1. t-ZrO2 (001) slab in vacuum (P42/nmc, 8 cation layers), Miller indices referred to a 3.6 × 3.6 × 5.2 Å cell, clean surface: r2SCAN+rVV10 (remark: not checked against measurements) longitudinal surface stress along the 5.08 Å edge of the surface cell (negative if compressive) 1.92 N/m, transverse surface stress (90° to the 5.08 Å cell axis, tensile > 0) 1.92 N/m, absolute shear surface stress along the 5.08 Å lattice vector 5.86 N/m